DFT results

- ordered Mg₀.₅Zn₀.₅Ag [Fm3̄m, no. 225], (110)-oriented surface, 9.0 Å film: r2SCAN E_surf 0.96 J m-2
- Hg1 K2 Te2 [C2/m, no. 12], (010)-oriented surface, 10.6 Å film: SG4 (remark: doubtful: it includes the strain energy of another functional's geometry) E_surf 0.10 J m-2
- N1 Sn1 Zr3 [Cmcm, no. 63], (100)-oriented surface, 5.1 Å film: HSE06 (remark: doubtful: it includes the strain energy of another functional's geometry) E_surf 1.99 J m-2
- Br1 Cs1 I2 [Pnma, no. 62], (001)-oriented surface, 9.7 Å film: HSEsol (remark: doubtful: it includes the strain energy of another functional's geometry) E_surf 0.09 J m-2
- Bi1 K2 Rb1 [P6̄m2, no. 187], (112̄0)-oriented surface, 15.4 Å film: r²SCAN+D4 E_surf 0.28 J m-2
- La1 Ni1 Sc2 [P4/mmm, no. 123], (110)-oriented surface, 11.4 Å film: HSE06 (remark: doubtful: it includes the strain energy of another functional's geometry) E_surf 0.96 J m-2
- Au2 Cu1 Sc3 Zn3 [P6̄2m, no. 189], (101̄0)-oriented surface, 12.2 Å film: PET-OMat-S (machine-learned potential) E_surf 1.41 J m-2
- Au1 O2 Y1 [P6₃/mmc, no. 194], (101̄0)-oriented surface, 15.3 Å film: r2SCAN E_surf 0.81 J m-2
- La3 Zn2 [I4/mmm, no. 139], (101)-oriented surface, 3.7 Å film: HISS (remark: doubtful: it includes the strain energy of another functional's geometry) E_surf 0.92 J m-2
- C1 Ge5 Si4 [R3m, no. 160], (112̄0)-oriented surface, 7.6 Å film: LDA (remark: doubtful: it includes the strain energy of another functional's geometry) E_surf 1.04 J m-2
- Pt1 Rh1 Ti1 Zn1 [I4̄m2, no. 119], (100)-oriented surface, 10.0 Å film: r2SCAN E_surf 2.37 J m-2
- B2 C1 Rh2 Th1 [I4/mmm, no. 139], (100)-oriented surface, 3.8 Å film: r²SCAN+SOC (remark: doubtful: it includes the strain energy of another functional's geometry) E_surf 2.13 J m-2
- Cr1 Mo2 N4 Ru1 [P3m1, no. 156], (112̄0)-oriented surface, 5.6 Å film: LDA (remark: doubtful: it includes the strain energy of another functional's geometry) E_surf 2.56 J m-2
- Ca1 La4 Mg5 [P4/mmm, no. 123], (110)-oriented surface, 11.1 Å film: SOGGA (remark: doubtful: it includes the strain energy of another functional's geometry) E_surf 0.87 J m-2
- MgZn3O4 [P21/m], (010) surface, 6.0 Å film: PBEsol (remark: doubtful: the cell isn't fully relaxed) E_surf 1.68 J m-2
- Mn1 Nb2 Ta2 [I4/mmm, no. 139], (110)-oriented surface, 8.9 Å film: vdW-DF-cx (remark: doubtful: it includes the strain energy of another functional's geometry) E_surf 2.85 J m-2
- BaRuP [P4/nmm], (101) surface, 11.2 Å film: optB88-vdW (remark: doubtful: it includes the strain energy of another functional's geometry) E_surf 0.98 J m-2
- Cu1 Mg6 Pd2 [P3̄m1, no. 164], (112̄0)-oriented surface, 6.9 Å film: HSE12s (remark: doubtful: it includes the strain energy of another functional's geometry) E_surf 0.88 J m-2
- Al1 In1 Pt4 Y2 [P3̄m1, no. 164], (101̄0)-oriented surface, 11.5 Å film: OFR2 (remark: doubtful: it includes the strain energy of another functional's geometry) E_surf 1.76 J m-2
- Cu2 In1 Lu2 [P4/mbm, no. 127], (100)-oriented surface, 3.6 Å film: r2SCAN E_surf 1.45 J m-2
- Ag2 Pd3 Sn1 [P2/m, no. 10], (001)-oriented surface, 13.9 Å film: r2SCAN E_surf 0.99 J m-2
- In1 Sc1 Zn1 [P6₃mc, no. 186], (112̄0)-oriented surface, 8.9 Å film: optB86b-vdW (remark: doubtful: it includes the strain energy of another functional's geometry) E_surf 1.42 J m-2
- Sc4Pd2AuGa [R-3m], (10-10) surface, 6.7 Å film: r2SCAN E_surf 1.42 J m-2
- Ag1 Mg6 Pt5 [P2/m, no. 10], (001)-oriented surface, 20.5 Å film: BLYP (remark: doubtful: it includes the strain energy of another functional's geometry) E_surf 0.85 J m-2